First-principles data

According to HSE06 hybrid DFT, a neutral vacant Ga site (site 1 of 3) in Ga8 Mg2 Ni1 (P4/mmm) (33 atoms/cell) has a DOS near E$_F$ (about ±0.4 eV) of 0.282 states/eV per atom. At the HSE06 hybrid DFT level, Cu-site Pt in Al4 Cu1 La2 Rh3 (P$\bar{4}$m2) (substituted fraction x = 1/4) shows a DOS near E$_F$ (about ±0.4 eV) of 0.578 states/eV per atom. According to DFT (PBEsol), Co1 Ni2 Pt9 (P4/mmm) has a DOS near E$_F$ (about ±0.4 eV) of 1.392 states/eV per atom, a spin polarization near the Fermi level of -30.60 % and a maximum local spin moment of 1.999 μB. According to BEEF-vdW, vanadium-site Ag in A15 V$_3$Pd (substituted fraction x = 1/24) has a DOS near E$_F$ (about ±0.4 eV) of 1.268 states/eV per atom.